{"compound": "low-density a-InGaZnO4 model with ρ = 5.24 g·cm⁻³", "system": "O atom (bonded to 2 In and 2 Zn; 2.57 Å from the defect) at interstitial H (charge +1; as a hydroxyl; nearest metals Ga at 2.3 Å, Zn at 2.5 Å, In at 2.6 Å, Ga at 2.8 Å and Zn at 3.4 Å)", "method": "r2SCAN", "remark": "not checked against measurements; a learned potential made the glass; includes a lasting rearrangement of the glass; without the cell's charged background, about 0.2 eV higher per unit of positive charge; with the core hole its sign may differ", "initial-state contribution to the O 1s binding energy shift from the average over O atoms in the defect-free film [eV]": 0.02, "O 1s binding energy shift without final-state effects, relative to the same atom in the absence of the defect [eV]": 0.34}
{"compound": "a-InGaO (In:Ga = 3:1)", "system": "O atom (bonded to 2 In and 1 Ga; 3.41 Å from the defect) at interstitial H (charge -1; as a hydroxyl; nearest metals In at 2.5 Å, In at 2.7 Å, In at 2.7 Å, In at 2.7 Å and In at 2.8 Å)", "method": "r2SCAN", "remark": "not checked against measurements; a learned potential made the glass; it may ionize in a larger cell; metals trap two of the electrons, and in HSE06 such forms are almost never as stable as charge +1; without the cell's charged background, about 0.2 eV higher per unit of positive charge; with the core hole its sign may differ", "initial-state contribution to the O 1s binding energy shift from the average over O atoms in the defect-free film [eV]": -0.41, "O 1s binding energy shift without final-state effects, relative to the same atom in the absence of the defect [eV]": -0.11}
{"compound": "amorphous indium gallium zinc oxide with an atomic ratio of In:Ga:Zn = 2:1:1", "system": "O atom (bonded to 2 In, 1 Ga and 1 Zn; 3.38 Å from the defect) at interstitial H (charge -1; as a hydroxyl; nearest metals In at 2.5 Å, In at 2.7 Å, Zn at 2.8 Å, Zn at 2.8 Å and In at 2.9 Å)", "method": "r2SCAN", "remark": "not checked against measurements; a learned potential made the glass; the structure isn't a minimum in HSE06; metals trap two of the electrons, and in HSE06 such forms are almost never as stable as charge +1; includes a lasting rearrangement of the glass; without the cell's charged background, about 0.2 eV higher per unit of positive charge; with the core hole its sign may differ", "initial-state contribution to the O 1s binding energy shift from the average over O atoms in the defect-free film [eV]": 0.61, "O 1s binding energy shift without final-state effects, relative to the same atom in the absence of the defect [eV]": 0.41}
{"compound": "amorphous In-Ga-Zn oxide (In:Ga:Zn = 3:1:2)", "system": "O atom (bonded to 1 In and 3 Zn; 3.24 Å from the defect) at interstitial H (charge +1; as a hydroxyl; nearest metals Zn at 2.5 Å, In at 2.7 Å, Ga at 2.8 Å, Ga at 3.0 Å and In at 3.1 Å)", "method": "r2SCAN", "remark": "not checked against measurements; a learned potential made the glass; the structure isn't a minimum in HSE06; without the cell's charged background, about 0.2 eV higher per unit of positive charge; with the core hole its sign may differ", "initial-state contribution to the O 1s binding energy shift from the average over O atoms in the defect-free film [eV]": -0.20, "O 1s binding energy shift without final-state effects, relative to the same atom in the absence of the defect [eV]": 0.12}
{"compound": "amorphous indium gallium zinc oxide with an atomic ratio of In:Ga:Zn = 1:3:6", "system": "O atom (neighbours Zn at 1.88 Å (which has 3 O), Ga at 1.97 Å (4 O), Zn at 2.04 Å (4 O), Zn at 2.07 Å (4 O); 2.38 Å from the defect) at an O vacancy (charge +2; the missing O was bonded to 1 Ga and 3 Zn; nearest metals Ga at 2.1 Å, Zn at 2.4 Å, Zn at 2.4 Å, Zn at 2.6 Å and Zn at 2.9 Å)", "method": "r2SCAN", "remark": "not checked against measurements; a learned potential made the glass; includes a lasting rearrangement of the glass; without the cell's charged background, about 0.2 eV higher per unit of positive charge; with the core hole its sign may differ", "initial-state contribution to the O 1s binding energy shift from the average over O atoms in the defect-free film [eV]": 0.81, "O 1s binding energy shift without final-state effects, relative to the same atom in the absence of the defect [eV]": 1.07}
{"compound": "amorphous In-Ga-Zn oxide (In:Ga:Zn = 10:1:1)", "system": "O atom (bonded to 2 In and 2 Zn; 2.37 Å from the defect) at an O vacancy holding one H (charge -1; as H on metal; the missing O was bonded to 4 In; nearest metals In at 2.2 Å, In at 2.4 Å, In at 2.5 Å, In at 2.6 Å and In at 2.6 Å)", "method": "r2SCAN", "remark": "not checked against measurements; a learned potential made the glass; it may ionize in a larger cell; metals trap two of the electrons, and in HSE06 such forms are almost never as stable as charge +1; without the cell's charged background, about 0.2 eV higher per unit of positive charge; with the core hole its sign may differ", "initial-state contribution to the O 1s binding energy shift from the average over O atoms in the defect-free film [eV]": 0.46, "O 1s binding energy shift without final-state effects, relative to the same atom in the absence of the defect [eV]": 0.28}
{"compound": "amorphous In-Ga-Zn oxide (In:Ga:Zn = 1:3:2)", "system": "O atom (bonded to 2 In, 1 Ga and 1 Zn; 2.34 Å from the defect) at interstitial H (charge +1; as a hydroxyl; nearest metals Ga at 2.4 Å, Zn at 2.6 Å, In at 2.6 Å, Ga at 2.7 Å and Zn at 2.9 Å)", "method": "r2SCAN", "remark": "not checked against measurements; a learned potential made the glass; without the cell's charged background, about 0.2 eV higher per unit of positive charge; with the core hole its sign may differ", "initial-state contribution to the O 1s binding energy shift from the average over O atoms in the defect-free film [eV]": -0.07, "O 1s binding energy shift without final-state effects, relative to the same atom in the absence of the defect [eV]": 0.05}